DFT results

tetragonal Zr$_4$CoAg in P4/mmm, (110) surface, 9.0-Å-thick slab; PET-OMat-S (machine-learned potential); γ$_{surf}$ 1.45 J/m²